cubic Sc2RhPt (No. 225) by PBE → net magnetization 0.00 μ_B/atom
monoclinic Zr5TiO2 (No. 4) by r2SCAN → heat of formation -1.48 eV atom⁻¹